DFT results

With HSE, we obtain for BiSr₄AsO in I4mm a calculated min. direct gap of 1.71 eV.
With r²SCAN, we obtain for the FeC₃O₃S (001) surface in P1̄ (spin polarisation off) an ionisation energy of 6.0 eV.